Calculated properties

Rh substituting for Al at the Σ3 (112)[1-10] symmetric tilt grain boundary in CsCl-type RhAl, most stable site, one antisite atom per 0.87 nm²
functional: r²SCAN
shortest Rh-Al bond length at the antisite atom: 2.34 Å
nearest-neighbour Rh-Rh distance of the antisite atom: 2.63 Å
AIM charge of the Rh antisite: -0.94 e
Voronoi-partitioned volume per atom for the Rh antisite atom: 14.3 Å³